{"formula": "CsAgThS3", "sg": "Cmcm", "xc": "r²SCAN+rVV10", "cesium electric field gradient (Vzz) [×10²¹ V/m²]": 5.95, "asymmetry parameter of the electric field gradient at Cs": 0.08, "magnitude of the Cs quadrupole coupling constant [MHz]": 0.494, "position of the highest-frequency peak in the cesium NQR spectrum [MHz]": 0.106, "silver electric field gradient (Vzz) [×10²¹ V/m²]": -3.89, "asymmetry parameter of the electric field gradient at Ag": 0.39}
{"formula": "La₃Rh₇Ir₂", "sg": "No. 166", "xc": "r2SCAN", "unscreened free-electron (Drude) plasma energy [eV]": 3.29, "minimum Drude plasma frequency over polarization directions [eV]": 3.00, "lowest bulk plasmon energy [eV]": 10.32, "LSPR quality factor −ε′/ε″ (λ = 633 nm)": 0.33, "solar absorptance αs (opaque) [%]": 35, "T_vis of a 10 nm film [%]": 17}
{"formula": "ordered Y₃PTe₀.₅Se₁.₅", "sg": "No. 12", "xc": "r2SCAN", "enthalpy of formation [eV atom⁻¹]": -1.9}
{"formula": "Y₂MgCo₂", "sg": "No. 71", "xc": "r2SCAN", "enthalpy of formation [eV atom⁻¹]": -0.1}
{"formula": "BaIn₂As₂", "sg": "No. 11", "xc": "r²SCAN+rVV10", "enthalpy of formation [eV atom⁻¹]": -0.8}
{"formula": "AlCl₃", "sg": "No. 12", "xc": "HSE06", "calculated lowest direct bandgap [eV]": 6.67, "calculated band-gap energy (incl. SOC) [eV]": 6.57}
{"formula": "CuHg2NiF8", "sg": "P-1", "xc": "r²SCAN+U shifted to the HSE06 gap", "refractive index n (λ → ∞)": 1.70, "electronic dielectric constant": 2.89, "589 nm refractive index": 1.73, "long-wavelength birefringence": 0.082, "Δn(589 nm)": 0.096, "Abbe number Vd": 26}
{"formula": "LiMgPaS₄", "sg": "No. 74", "xc": "r2SCAN", "avg. Bader vol. (Li) [Å³]": 4.0, "avg. Bader vol. (Mg) [Å³]": 5.8, "avg. Bader vol. (Pa) [Å³]": 18.6, "avg. Bader vol. (S) [Å³]": 32.8}